First-principles data

Ba1 Mn1 Te4 Y1 (P2_1/m)
functional: r2SCAN meta-GGA
paramagnetic Curie temperature θ_p: -226 K